La2WMoN6 (Pmm2, #25), at 10 GPa | SevenNet-0 (machine-learned potential) | average volume per atom: 12.7 Å³/atom
GeSb2Se2Te2 (Imm2, #44), at 2 GPa | DFT (r2SCAN) | calculated band gap Eg: 0.00 eV
AlIn2GaO6 (P-6m2, #187) | DFT (PBE) | elastic constant C33: 274.6 GPa | elastic constant C44: 97.27 GPa | VRH Poisson's ratio: 0.303 | polycrystalline longitudinal sound velocity: 6.828 km s⁻¹ | transverse acoustic velocity vT in polycrystalline form: 3.632 km s⁻¹ | Debye temperature from elastic wave velocities: 533.6 K
RuCoPtSi6 (Imm2, #44), -0.75% biaxial strain in the (100) plane | PET-MAD-S 1.6 (machine-learned potential) (remark: doubtful: it relaxed to a cell whose proportions differ from the given one's by over 8%) | total energy per atom referenced to zero strain: 1.002 meV atom⁻¹ | average in-plane stress (tensile positive): -1.418 GPa
HfZrO4 (HZO) (P-4m2, #115), +1% uniaxial strain along [110] | DFT (PBEsol) | calculated band gap Eg: 4.09 eV
LaCeH6 (R-3m), +3% biaxial strain in the (11-20) plane, other dimensions held | DFT (PBE) | magnetic moment: 0.13 μB/atom
WPt (Pmma, #51), -3% biaxial strain in the (100) plane | CHGNet 0.3.0 (machine-learned potential) | average volume per atom: 15.3 Å³/atom
BaSrTi2O6 (BST50) (R3m, #160), -2.4% biaxial strain in the (0001) plane | DFT (PBE) | average volume per atom: 12.4 Å³/atom
WSTe (P-6m2, #187), on the lattice of ReSTe | optB88-vdW (remark: doubtful: the gap is so narrow that the bands may be crossed or inverted) | calculated lowest direct band-gap energy E_dir: 0.166 eV
ScPb2TaO6 (Pmm2, #25), +1% biaxial strain in the (001) plane | DFT (PBEsol) | lowest optical phonon frequency at Γ (imaginary shown as negative): -101.8 1/cm | average high-frequency dielectric constant: 6.470 | long-wavelength index of refraction (isotropic average): 2.544; vs experimental value: unstrained ScPb2TaO6 (perovskite): refractive index = 2.443 (single crystal, at 700 nm, prism critical angle)
W2Ni (I4/mmm, #139), on the lattice of W2Mo | DFT (PBEsol) | density of states within about 0.2 eV of the Fermi energy: 1.433 states/eV per atom | average electron speed at the Fermi level: 2.196 10⁵ m/s
CSi3 (P-4m2), +2.25% shear strain between [100] and [001] | DFT (PBEsol) | DOS at EF: 0.125 states/eV per atom